DFT results

Zr2TiS6, 2D form | DFT-HSE06 | electron affinity χ 5.3 eV